Q: What does transition-state theory on r²SCAN+rVV10 give for the reaction Hf(NMe2)4 → HfC8H24N4(H)* (in which the surface's O-H bond parts, with what it took from the surface in brackets; Hf(NMe2)4 = tetrakis(dimethylamido)hafnium) at a full inhibitor layer of 1,3-dimethylimidazol-2-ylidene (bound by IMe + H* → C5H9N2*; 0.8 per nm²) on amorphous HfO2 with 6.7 OH per nm² (1.19 nm² cell, gas at 10 Pa) (remark: not checked against measurements; crowded by its periodic images; one patch of a glass that a learned potential made; other bonds change too; the product can fall back, so it assumes a further step that takes 1 s; with estimated vibrations)?
A: The log10 of the site-normalised net rate (s⁻¹) at 150 °C, parallel reactions not considered is 3.4, the log10 of the site-normalised net rate (s⁻¹) at 250 °C, parallel reactions not considered is 1.1 and the log10 of the site-normalised net rate (s⁻¹) at 350 °C, parallel reactions not considered is -2.4.